Relaxed structures from a DFT study of these cases:
- an As vacancy with added 2 H near the interface of Al2O3 on Ga-terminated GaAs(001)
- an As vacancy near the interface of Al2O3 on Ga-terminated GaAs(001)

They can include metastable forms and reference structures, such as a clean host or a free molecule. Learned potentials proposed many of the starting structures, and made any amorphous part.

A periodic cell (Al56As47Ga56H4O95, charge +4, net moment 1 μB), relaxed in r2SCAN:
258
Lattice="11.3358 0 0 0 11.3358 0 -0.0466 0.1965 31.2178" pbc="T T T"
Ga 8.669 8.707 0.185
Ga 8.173 2.734 0.269
O 1.779 4.128 0.274
Ga 2.57 8.826 0.262
Ga 0.136 11.266 0.333
Ga 5.794 5.502 0.353
Ga 5.281 0.478 0.499
Ga 2.89 2.921 0.994
As 9.821 4.294 1.415
As 1.266 7.155 1.499
As 7.067 7.279 1.503
As 4.109 10.072 1.726
As 9.905 10.074 1.763
As 1.357 1.353 1.927
As 6.977 1.468 1.898
As 4.384 4.452 1.997
Ga 8.474 5.765 2.934
Ga 11.246 2.989 3.016
Ga 5.63 8.632 3.025
Ga 2.712 5.869 3.066
Ga 11.321 8.559 3.07
Ga 8.478 0.07 3.222
Ga 2.813 0.043 3.317
Ga 5.733 2.988 3.357
As 9.877 1.591 4.541
As 1.353 4.377 4.479
As 9.872 7.157 4.463
As 4.191 7.254 4.494
As 4.231 1.54 4.637
As 7.162 4.464 4.597
As 1.349 9.958 4.604
As 7.03 9.99 4.557
Ga 5.631 5.845 5.937
Ga 11.298 5.793 5.929
Ga 8.49 8.58 5.94
Ga 5.671 0.123 6.008
Ga 11.302 0.14 5.952
Ga 2.776 2.989 5.97
Ga 8.516 3.001 6.009
Ga 2.823 8.623 6.005
As 1.389 1.545 7.395
As 7.082 1.58 7.398
As 4.228 4.404 7.363
As 9.924 4.405 7.416
As 1.383 7.204 7.378
As 7.061 7.223 7.395
As 9.901 10.04 7.361
As 4.238 10.059 7.402
Ga 2.842 0.151 8.819
Ga 8.517 0.152 8.778
Ga 5.65 3 8.813
Ga 11.32 2.973 8.817
Ga 2.813 5.811 8.79
Ga 8.491 5.818 8.822
Ga 0.002 8.655 8.812
Ga 5.668 8.667 8.81
As 9.913 1.549 10.233
As 1.407 4.402 10.205
As 9.91 7.247 10.246
As 4.225 7.255 10.203
As 7.093 10.102 10.198
As 4.257 1.566 10.256
As 7.066 4.424 10.258
As 1.459 10.055 10.258
Ga 0.045 0.166 11.633
Ga 2.812 3.007 11.617
Ga 8.471 2.953 11.643
Ga 0.02 5.823 11.635
Ga 5.616 5.875 11.632
Ga 8.521 8.742 11.62
Ga 5.764 0.199 11.659
Ga 2.852 8.609 11.703
As 4.222 4.442 13.032
As 9.905 4.406 12.991
As 7.078 7.314 13.048
As 9.974 10.086 13.031
As 1.448 1.599 13.064
As 4.343 10.084 13.104
As 7.098 1.583 13.157
As 1.449 7.189 13.154
Ga -0.002 3.056 14.436
Ga 8.423 5.735 14.399
Ga 8.59 0.11 14.502
Ga 2.968 0.281 14.479
Ga 5.636 3.11 14.471
Ga 11.267 8.593 14.461
Ga 2.762 5.641 14.557
As 5.852 8.807 14.641
As 1.488 10.096 15.668
As 9.919 1.682 15.843
As 6.789 4.727 15.835
As 9.864 7.083 15.843
As 4.132 1.806 15.987
As 1.345 4.367 16.05
H 3.717 6.565 15.968
Ga 7.317 10.201 16.108
Ga 4.809 7.665 16.616
Ga 8.208 3.131 16.851
Ga 0.192 0.304 17.009
Ga 5.954 0.577 17.037
Ga 8.402 8.38 17.298
Ga 0.123 6.033 17.37
Ga 2.396 2.783 17.63
Ga 2.191 9.043 17.703
O 7.007 1.932 17.809
H 6.427 6.261 17.772
O 6.134 7.178 17.963
O 0.825 7.762 17.968
O 4 8.633 18.019
O 1.367 1.225 18.229
H 3.777 0.408 18.285
O 11.217 10.399 18.428
O 8.693 3.802 18.482
O 4.634 11.441 18.632
O 9.39 7.962 18.895
Al 11.006 8.717 18.906
O 2.921 3.904 19.013
O 11.252 5.117 18.96
O 2.352 10.069 19.303
Al 7.556 2.462 19.428
Al 4.138 9.72 19.639
Al 1.056 11.323 19.633
Al 10.028 3.884 19.686
Al 5.778 7.535 19.825
O 6.115 9.38 19.974
O 6.346 3.73 20.062
O 6.897 0.747 20.182
Al 5.196 0.837 20.203
O 9.136 2.286 20.239
Al 4.361 4.007 20.184
Al 1.342 4.768 20.178
O 4.852 5.903 20.194
O 0.354 3.159 20.338
O 1.844 6.627 20.329
O 7.314 6.816 20.372
Al 8.854 7.625 20.614
O 11.264 8.61 20.652
O 4.3 2.211 20.802
Al 7.238 5.095 20.839
O 4.2 8.262 20.836
O 10.842 11.26 20.763
O 9.033 4.872 20.895
O 1.803 0.866 21.051
Al 3.424 6.569 21.066
O 8.667 9.305 21.103
Al 7.305 10.485 21.07
O 4.267 10.93 21.11
Al 9.703 1.133 21.337
O 2.994 4.637 21.332
Al 0.51 7.06 21.458
Al 10.305 9.814 21.646
Al 0.861 2.218 21.702
O 0.276 5.264 21.677
Al 3.318 1.131 21.881
O 9.846 7.085 22.07
O 8.532 0.2 22.151
Al 4.957 9.289 22.303
Al 9.963 5.207 22.445
O 6.71 5.166 22.527
O 10.72 1.847 22.608
O 6.388 10.357 22.65
O 2.144 2.672 22.862
O 3.54 6.65 22.882
O 6.022 7.866 22.981
Al 2.901 4.379 23.089
O 0.992 7.64 23.059
O 6.612 2.074 23.239
O 8.973 3.807 23.328
Al 5.335 6.164 23.341
O 10.709 9.665 23.349
O 3.972 0.741 23.452
Al 7.186 3.749 23.532
O 3.604 9.367 23.49
O 4.56 4.399 23.616
Al 7.611 0.261 23.699
Al 10.61 7.558 23.881
Al 2.559 7.887 23.868
Al 9.793 2.407 24.024
O 10.609 5.766 24.055
Al 7.158 8.684 24.144
O 1.457 0.629 24.309
Al 5.308 1.536 24.284
O 8.204 10.081 24.462
Al 0.346 10.606 24.512
Al 3.027 10.848 24.482
O 1.965 4.39 24.601
Al 1.486 2.513 24.683
O 8.731 7.721 24.704
O 8.715 1.3 24.799
O 11.105 3.026 24.987
O 1.742 9.605 25.028
O 5.278 6.274 25.08
O 6.397 0.406 25.173
O 6.766 4.175 25.168
Al 4.97 4.417 25.414
Al 10.828 4.751 25.444
O 4.617 2.598 25.476
O 2.274 7.126 25.515
Al 9.43 9.348 25.519
O 10.975 8.141 25.593
O 6.076 8.896 25.612
O 10.554 10.741 25.84
O 3.96 11.344 25.935
Al 2.202 5.406 26.085
O 9.344 5.103 26.345
Al 1.284 8.409 26.297
Al 7.772 1.097 26.411
O 1.997 2.259 26.414
Al 5.812 7.29 26.382
Al 5.629 10.471 26.39
Al 3.68 1.687 26.617
O 3.736 4.813 26.645
Al 8.916 7.042 26.551
Al 7.565 4.522 26.74
O 0.577 5.189 26.777
O 7.29 6.458 26.849
O 7.91 2.734 27.01
O 8.818 8.865 27.099
O 4.571 7.19 27.604
Al 10.517 11.059 27.577
O 6.677 11.442 27.589
O 9.056 0.658 27.809
Al 0.836 2.267 27.829
O 6.006 4.47 27.815
O 2.065 8.982 27.79
O 4.802 9.795 27.86
O 0.678 0.519 28.045
O 10.645 3.131 28.015
O 9.907 6.882 28.031
Al 10.36 5.135 28.142
O 4.333 1.63 28.225
Al 4.463 5.494 28.278
Al 8.982 2.611 28.426
Al 3.719 8.492 28.426
O 10.986 9.653 28.505
O 8.576 4.47 28.734
Al 9.624 8.521 28.789
Al 4.783 11.26 28.806
Al 1.398 10.324 28.947
O 2.929 5.408 29.037
O 1.844 2.818 29.161
Al 7.669 11.428 29.222
Al 6.906 4.814 29.307
O 2.996 11.27 29.329
Al 3.13 1.702 29.559
O 0.05 5.306 29.626
O 8.414 9.821 29.722
Al 1.681 4.57 29.809
O 5.615 5.969 29.752
O 8.257 1.826 29.885
O 3.523 8.48 30.109
O 5.993 11.424 30.087
H 10.779 0.978 30.424
O 9.778 7.72 30.501
O 1.146 10.123 30.731
O 6.92 4.233 30.963
O 3.958 1.979 31.067
Ga 10.844 6.26 31.168

A periodic cell (Al56As47Ga56H4O95, charge +4, net moment 1 μB), relaxed in r2SCAN:
258
Lattice="11.3358 0 0 0 11.3358 0 -0.0466 0.1965 31.2178" pbc="T T T"
Ga 8.667 8.705 0.186
Ga 8.173 2.729 0.267
O 1.758 4.108 0.288
Ga 2.564 8.826 0.265
Ga 0.132 11.262 0.336
Ga 5.797 5.497 0.353
Ga 5.28 0.473 0.499
Ga 2.886 2.911 1
As 9.821 4.288 1.414
As 1.265 7.151 1.502
As 7.068 7.273 1.506
As 4.109 10.066 1.727
As 9.903 10.068 1.766
As 1.355 1.342 1.934
As 6.978 1.462 1.897
As 4.383 4.446 1.995
Ga 8.473 5.756 2.936
Ga 11.245 2.981 3.016
Ga 5.628 8.623 3.027
Ga 2.712 5.861 3.066
Ga 11.318 8.55 3.074
Ga 8.475 0.063 3.224
Ga 2.811 0.031 3.322
Ga 5.731 2.979 3.355
As 9.876 1.583 4.542
As 1.352 4.367 4.48
As 9.87 7.146 4.466
As 4.19 7.245 4.496
As 4.23 1.53 4.637
As 7.161 4.452 4.598
As 1.348 9.946 4.608
As 7.027 9.98 4.559
Ga 5.63 5.832 5.938
Ga 11.296 5.781 5.931
Ga 8.485 8.568 5.942
Ga 5.666 0.111 6.01
Ga 11.298 0.129 5.953
Ga 2.774 2.977 5.97
Ga 8.515 2.99 6.012
Ga 2.821 8.609 6.009
As 1.387 1.533 7.395
As 7.079 1.567 7.396
As 4.225 4.393 7.364
As 9.924 4.392 7.421
As 1.381 7.189 7.381
As 7.058 7.208 7.398
As 4.235 10.046 7.406
As 9.898 10.025 7.36
Ga 2.836 0.136 8.823
Ga 8.507 0.132 8.773
Ga -0.014 2.958 8.821
Ga 5.649 2.989 8.811
Ga 2.809 5.795 8.794
Ga 8.493 5.808 8.827
Ga -0.001 8.64 8.813
Ga 5.657 8.646 8.814
As 9.906 1.528 10.221
As 1.409 4.386 10.216
As 4.209 7.24 10.213
As 7.093 10.072 10.196
As 4.257 1.553 10.251
As 7.06 4.418 10.258
As 9.916 7.233 10.254
As 1.453 10.037 10.263
Ga 0.022 0.137 11.626
Ga 5.747 0.161 11.642
Ga 8.47 2.938 11.623
Ga 2.826 2.996 11.624
Ga 0.031 5.813 11.65
Ga 5.607 5.865 11.638
Ga 8.523 8.72 11.63
Ga 2.827 8.584 11.724
As 1.439 1.573 13.035
As 9.897 4.389 12.981
As 7.099 1.549 13.115
As 4.228 4.434 13.053
As 7.059 7.313 13.059
As 4.34 10.05 13.104
As 9.968 10.065 13.053
As 1.437 7.169 13.203
Ga 2.919 0.221 14.445
Ga 0.037 3.065 14.401
Ga 5.668 3.059 14.431
Ga 8.415 5.729 14.382
Ga 8.55 0.096 14.492
Ga 11.208 8.545 14.519
Ga 2.827 5.673 14.62
As 5.879 8.831 14.663
As 1.492 10.028 15.697
As 9.977 1.643 15.799
As 6.776 4.681 15.845
As 4.061 1.794 15.92
As 9.734 7.077 15.908
As 1.34 4.383 16.042
H 3.846 6.551 15.959
Ga 7.421 10.183 16.18
Ga 8.5 3.319 16.704
Ga 4.975 7.632 16.709
Ga 5.79 0.448 16.932
Ga 0.226 0.266 17.016
Ga 0.066 6.025 17.357
Ga 8.073 8.197 17.442
H 6.18 2.84 17.535
Ga 2.357 2.788 17.631
Ga 2.194 8.955 17.75
O 6.612 2.05 17.905
O 6.366 7.371 17.949
O 0.755 7.749 17.967
O 3.997 8.533 18.085
O 1.382 1.204 18.238
H 3.684 0.35 18.286
O 11.193 10.403 18.44
O 8.73 3.684 18.456
O 4.57 11.394 18.568
O 11.247 5.085 18.943
O 9.311 7.943 18.92
Al 10.912 8.717 18.871
O 2.896 3.918 19.004
O 2.341 10.034 19.317
Al 7.555 2.494 19.465
Al 1.054 11.299 19.648
Al 10.046 3.88 19.716
Al 5.827 7.558 19.708
Al 4.134 9.704 19.665
O 6.114 9.424 19.973
Al 5.208 0.847 20.092
O 6.922 0.766 20.105
O 6.37 3.773 20.063
O 4.846 5.931 20.111
Al 4.359 4.04 20.158
Al 1.354 4.774 20.164
O 9.122 2.321 20.3
O 1.867 6.638 20.311
O 0.361 3.158 20.357
O 7.289 6.863 20.448
O 11.227 8.6 20.623
O 4.32 2.224 20.721
Al 8.84 7.64 20.654
O 10.845 11.268 20.774
O 9.027 4.907 20.872
Al 7.226 5.142 20.853
O 4.22 8.283 20.87
Al 3.456 6.594 21.046
O 1.818 0.861 21.053
O 8.664 9.329 21.113
Al 7.296 10.506 21.057
O 4.279 10.98 21.053
O 3.021 4.655 21.328
Al 9.71 1.141 21.358
Al 0.531 7.08 21.429
O 0.264 5.295 21.64
Al 10.304 9.814 21.643
Al 0.878 2.207 21.715
Al 3.373 1.111 21.818
O 8.514 0.224 22.143
O 9.829 7.104 22.106
Al 5 9.259 22.322
Al 9.963 5.229 22.438
O 6.703 5.177 22.541
O 10.732 1.843 22.624
O 6.371 10.401 22.626
O 2.138 2.704 22.865
O 3.563 6.664 22.874
O 1.009 7.654 23.034
O 6.048 7.873 23.028
Al 2.91 4.389 23.088
O 6.608 2.093 23.237
O 8.978 3.818 23.316
O 10.718 9.675 23.343
O 3.97 0.766 23.426
Al 5.338 6.171 23.365
Al 7.188 3.758 23.536
O 3.625 9.382 23.482
O 4.561 4.412 23.637
Al 7.602 0.247 23.692
Al 10.631 7.559 23.871
Al 2.574 7.903 23.852
Al 9.792 2.416 24.027
O 10.633 5.767 24.048
Al 7.185 8.643 24.2
O 1.462 0.644 24.305
Al 5.307 1.543 24.276
O 8.21 10.065 24.453
Al 0.353 10.62 24.504
Al 3.034 10.868 24.458
O 1.965 4.41 24.599
Al 1.488 2.528 24.676
O 8.739 7.705 24.734
O 8.713 1.298 24.791
O 11.105 3.034 24.992
O 1.753 9.617 25.008
O 5.284 6.28 25.104
O 6.397 0.405 25.164
O 6.777 4.187 25.173
Al 4.977 4.42 25.432
Al 10.839 4.76 25.444
O 4.629 2.601 25.482
O 2.286 7.14 25.501
Al 9.448 9.348 25.52
O 10.993 8.153 25.579
O 6.092 8.893 25.645
O 10.563 10.747 25.837
O 3.964 11.353 25.918
Al 2.208 5.42 26.077
O 9.353 5.111 26.345
Al 1.3 8.424 26.281
Al 7.773 1.1 26.404
O 2 2.268 26.409
Al 5.814 7.29 26.411
Al 5.628 10.477 26.389
Al 3.681 1.69 26.613
Al 8.921 7.043 26.563
Al 7.574 4.525 26.747
O 3.731 4.819 26.656
O 0.586 5.202 26.779
O 7.296 6.462 26.875
O 7.916 2.736 27.005
O 8.835 8.872 27.102
O 4.563 7.191 27.621
Al 10.52 11.063 27.575
O 6.678 11.447 27.585
O 9.058 0.66 27.806
Al 0.84 2.272 27.823
O 6.006 4.47 27.815
O 2.065 8.992 27.782
O 4.796 9.804 27.857
O 0.681 0.524 28.042
O 10.65 3.136 28.012
O 9.919 6.887 28.036
Al 10.371 5.139 28.141
O 4.329 1.63 28.223
Al 4.463 5.492 28.291
Al 8.987 2.611 28.422
Al 3.714 8.502 28.427
O 10.989 9.663 28.512
O 8.577 4.472 28.727
Al 9.632 8.526 28.793
Al 4.781 11.264 28.807
Al 1.398 10.329 28.948
O 2.947 5.389 29.079
O 1.841 2.816 29.163
Al 7.671 11.429 29.218
Al 6.91 4.817 29.306
O 2.996 11.271 29.334
Al 3.128 1.703 29.559
O 0.054 5.306 29.63
O 8.414 9.822 29.724
Al 1.679 4.56 29.824
O 5.627 5.975 29.754
O 8.26 1.826 29.881
O 3.513 8.483 30.108
O 5.994 11.426 30.085
H 10.776 0.976 30.428
O 9.78 7.721 30.504
O 1.145 10.123 30.733
O 6.922 4.229 30.96
O 3.956 1.976 31.069
Ga 10.844 6.259 31.17

A periodic cell (Al56As47Ga56H4O95, charge +4, net moment 1 μB), relaxed in r2SCAN:
258
Lattice="11.3358 0 0 0 11.3358 0 -0.0466 0.1965 31.2178" pbc="T T T"
Ga 8.688 8.71 0.183
Ga 8.183 2.752 0.287
O 1.76 4.114 0.292
Ga 2.596 8.837 0.257
Ga 0.153 11.27 0.331
Ga 5.809 5.526 0.354
Ga 5.292 0.488 0.506
Ga 2.894 2.914 0.991
As 9.836 4.305 1.415
As 1.281 7.168 1.502
As 7.081 7.289 1.516
As 4.121 10.075 1.732
As 9.914 10.078 1.764
As 1.361 1.352 1.933
As 6.981 1.478 1.909
As 4.385 4.457 1.983
Ga 8.474 5.76 2.936
Ga 11.243 2.983 3.014
Ga 5.631 8.625 3.03
Ga 2.71 5.86 3.06
Ga 11.315 8.554 3.071
Ga 8.473 0.064 3.219
Ga 2.807 0.029 3.32
Ga 5.719 2.986 3.356
As 9.86 1.59 4.538
As 1.336 4.376 4.477
As 4.175 7.25 4.492
As 9.855 7.156 4.465
As 4.209 1.538 4.637
As 7.141 4.465 4.596
As 1.328 9.956 4.605
As 7.014 9.99 4.559
Ga 11.268 0.128 5.95
Ga 5.601 5.831 5.937
Ga 11.271 5.778 5.926
Ga 8.459 8.566 5.941
Ga 5.638 0.105 6.005
Ga 2.742 2.973 5.969
Ga 8.485 2.985 6.001
Ga 2.796 8.603 5.997
As 1.341 1.537 7.395
As 7.039 1.569 7.388
As 4.182 4.395 7.363
As 9.881 4.395 7.41
As 1.341 7.195 7.372
As 7.013 7.217 7.397
As 4.192 10.043 7.397
As 9.857 10.031 7.36
Ga 2.782 0.12 8.806
Ga 8.452 0.127 8.769
Ga 5.597 2.973 8.799
Ga 11.263 2.952 8.815
Ga 2.754 5.789 8.784
Ga 8.443 5.803 8.81
Ga 5.599 8.638 8.815
Ga 11.288 8.634 8.801
As 4.19 1.533 10.234
As 9.838 1.528 10.224
As 1.335 4.391 10.207
As 7.002 4.41 10.235
As 4.143 7.228 10.216
As 9.856 7.233 10.236
As 7.018 10.081 10.195
As 1.393 10.034 10.258
Ga 11.285 0.122 11.618
Ga 8.392 2.937 11.616
Ga 2.747 2.971 11.581
Ga 5.533 5.821 11.619
Ga 11.288 5.814 11.644
Ga 8.45 8.711 11.597
Ga 5.662 0.152 11.654
Ga 2.748 8.568 11.718
As 1.353 1.578 13.016
As 4.141 4.376 13.017
As 9.811 4.388 12.982
As 6.993 7.28 13.01
As 9.869 10.059 13.036
As 6.995 1.578 13.122
As 4.26 10.013 13.118
As 1.346 7.163 13.203
Ga 8.437 0.108 14.449
Ga 2.832 0.228 14.416
Ga 11.295 3.075 14.4
Ga 8.323 5.729 14.376
Ga 5.51 3.015 14.486
Ga 11.074 8.515 14.506
Ga 2.735 5.612 14.554
As 5.83 8.748 14.648
As 1.283 10.125 15.62
H 3.872 6.276 15.721
As 9.817 1.692 15.766
As 6.628 4.715 15.859
As 9.604 7.059 15.942
As 3.961 1.716 15.984
As 1.274 4.367 16.039
Ga 7.318 10.183 16.118
Ga 5.067 7.25 16.551
Ga 8.395 3.4 16.726
Ga 5.492 0.136 16.973
Ga 0.047 0.336 17.022
Ga 11.302 5.993 17.352
Ga 7.993 8.287 17.489
Ga 2.3 2.757 17.644
Ga 1.967 8.985 17.577
O 3.54 7.909 17.729
H 5.797 2.587 17.833
O 0.591 7.756 17.928
O 6.218 7.558 18.032
O 1.216 1.255 18.225
O 6.216 1.845 18.293
H 3.249 7.165 18.286
O 11.085 10.442 18.43
O 8.639 3.563 18.492
O 4.692 10.948 18.591
O 11.2 5.015 18.922
Al 10.829 8.76 18.885
O 2.88 3.916 18.985
O 9.213 8.053 18.973
O 2.198 9.978 19.207
Al 7.522 2.406 19.596
Al 1.012 11.348 19.603
Al 10.035 3.804 19.73
Al 3.875 9.839 19.738
Al 5.297 0.786 19.804
Al 5.841 7.575 19.842
Al 1.352 4.725 20.142
O 4.865 5.902 20.101
O 6.398 3.756 20.151
Al 4.391 3.995 20.153
O 1.865 6.585 20.226
O 6.982 0.68 20.256
O 9.147 2.269 20.334
O 0.377 3.115 20.367
O 7.339 6.797 20.427
O 6.278 9.275 20.531
O 4.373 2.15 20.557
O 4.14 8.262 20.575
O 11.289 8.606 20.596
Al 8.806 7.701 20.72
O 10.903 11.281 20.81
O 9.075 4.834 20.899
Al 7.295 5.105 20.893
O 1.896 0.849 21.006
Al 3.451 6.552 20.99
O 4.348 10.957 21.05
O 3.048 4.628 21.305
O 8.786 9.366 21.273
Al 7.413 10.54 21.27
Al 9.771 1.142 21.426
Al 0.545 7.058 21.396
O 0.317 5.273 21.633
Al 3.499 1.091 21.721
Al 0.949 2.177 21.722
Al 10.453 9.799 21.677
O 9.888 7.084 22.067
Al 5.167 9.31 22.167
O 8.584 0.287 22.274
Al 10.022 5.222 22.442
O 6.79 5.202 22.577
O 10.811 1.852 22.664
O 3.624 6.718 22.784
O 2.176 2.724 22.863
O 6.497 10.378 22.874
O 1.058 7.664 22.982
O 6.103 7.888 22.986
Al 2.952 4.382 23.068
O 6.691 2.124 23.28
Al 5.395 6.217 23.332
O 3.709 9.416 23.326
O 4.059 0.815 23.361
O 9.049 3.837 23.355
O 10.816 9.701 23.374
Al 7.262 3.788 23.575
O 4.607 4.454 23.593
Al 7.694 0.351 23.818
Al 2.642 7.959 23.776
Al 10.679 7.584 23.88
O 10.691 5.791 24.047
Al 9.876 2.447 24.065
Al 7.192 8.85 24.116
O 1.557 0.661 24.295
Al 5.355 1.584 24.277
Al 3.143 10.883 24.365
Al 0.459 10.641 24.526
O 2.045 4.428 24.595
O 8.298 10.178 24.583
Al 1.559 2.55 24.674
O 8.831 7.797 24.697
O 8.794 1.387 24.887
O 1.878 9.613 24.935
O 11.187 3.074 25.013
O 5.301 6.314 25.071
O 6.46 0.509 25.24
O 6.795 4.205 25.199
O 4.619 2.648 25.443
Al 4.993 4.465 25.395
O 2.374 7.162 25.439
Al 10.892 4.797 25.456
Al 9.538 9.382 25.537
O 11.089 8.18 25.579
O 6.123 8.956 25.607
O 10.685 10.767 25.868
O 4.034 11.38 25.858
Al 2.273 5.459 26.049
Al 1.405 8.443 26.235
O 2.043 2.282 26.414
O 9.399 5.134 26.355
Al 5.857 7.34 26.356
Al 5.684 10.524 26.388
Al 7.824 1.155 26.474
Al 8.967 7.088 26.546
Al 3.72 1.702 26.589
O 3.789 4.864 26.666
Al 7.603 4.569 26.753
O 0.654 5.25 26.771
O 7.339 6.505 26.824
O 7.951 2.79 27.074
O 8.906 8.905 27.113
O 4.627 7.234 27.602
Al 10.576 11.092 27.601
O 6.716 11.481 27.637
O 2.121 9.03 27.75
O 9.11 0.689 27.836
Al 0.888 2.304 27.826
O 4.842 9.845 27.844
O 6.078 4.527 27.854
O 10.702 3.176 28.026
O 9.959 6.914 28.03
O 0.733 0.56 28.073
Al 10.42 5.177 28.15
O 4.379 1.654 28.198
Al 4.542 5.54 28.295
Al 3.769 8.541 28.409
Al 9.042 2.667 28.468
O 11.04 9.697 28.548
O 8.658 4.523 28.793
Al 9.688 8.549 28.795
Al 4.862 11.303 28.797
Al 1.458 10.355 28.948
O 3.064 5.393 29.143
O 1.898 2.85 29.158
Al 6.983 4.878 29.337
O 3.061 11.293 29.326
Al 7.724 11.456 29.25
Al 3.18 1.726 29.538
O 0.128 5.357 29.621
O 8.453 9.842 29.738
Al 1.745 4.59 29.827
O 5.717 6.062 29.765
O 8.309 1.855 29.913
O 3.526 8.501 30.086
O 6.038 11.451 30.112
H 10.787 0.985 30.433
O 9.809 7.731 30.507
O 1.198 10.158 30.738
O 6.93 4.248 30.976
O 3.978 1.99 31.068
Ga 10.882 6.272 31.165
